Computed values

r2SCAN+rVV10 on rescaled PBEsol geometries predicts that the [011]-oriented step edge on the aluminum-terminated (100) face of ruthenium aluminide [Pm3̄m] (unreconstructed, one layer high, from the vicinal (6 -1 1) surface with terraces 12.6 Å wide, lowest-energy edge termination in PBEsol at midway chemical potentials, whose least coordinated atom is Al with 6 neighbours, stoichiometric) (remark: this method missed its lab check) has a step formation energy per period of 1448 meV and a step formation energy per length of 343.4 meV/Å.